First-principles data

optB88-vdW on rev-vdW-DF2 geometries predicts that an ordered monolayer of the phosphonic acid C18H39O3P (R-PO(OH)2 → RPO3H* + ½ H2, R = octadecyl) on clean Cu(100) single-crystal surface (remark: not checked against measurements; a small difference, which magnifies errors; at one density or more, a proton has passed between the heads, so the equation gives their average form) has a differential reaction energy per molecule from 4.51 to 5.26 molecules/nm² (negative = favorable) of -3.8 eV.